DFT results

formula; space group; case; functional; remark; result
AlBNSb; P3m1; (11-20)-oriented surface, 5.1-Å-thick slab; PBEsol; -; CBM depth below vacuum 4.43 eV
ZnSn3O4 (zinc tin oxide); I4mm; -; PBE+D3(BJ); -; calculated band gap 1.29 eV
Pb4SnSe5 (lead tin selenide); R-3m; antimony-for-selenium substitution (site 2 of 3), 1 in every 20 substituted; PBEsol; doubtful; energy of substitution 1.63 eV
GaAlP2; P-4m2; neutral P interstitial, 32-atom cell, from the pure elements; r²SCAN; doubtful: it includes the strain energy of another functional's geometry; ΔE_f 3.77 eV